When the rhombohedral CsLaTe2(11-20) surface (R3m) (11.7 Å film) is calculated with PBEsol+D3(BJ) (remark: doubtful: it includes the strain energy of another functional's geometry), the γ_surf is 0.67 J m-2.